YCuS2 in P212121; r2SCAN + spin-orbit coupling (remark: The undoped crystal's own electrons and holes change the coefficient by 10 μV/K or more up to 10¹⁸ per cm³ at 900 K, and the second set's often at heavier doping and lower temperature too. Those values hang on the gap, and on giving electrons and holes the same relaxation time. r2SCAN usually makes a gap too narrow. HSE06 gives these bands a gap of 2.10 eV); undoped carriers of each sign (900 K): 4.5e+16 per cm³
Zn2PdO4 (zinc palladium oxide) in Imma, evaluated at temperature T = 300 K; r²SCAN; frequency below which heat is carried in 100 nm grains (50%): 83 cm-1; frequency below which heat is carried in 100 nm grains (90%): 256 cm-1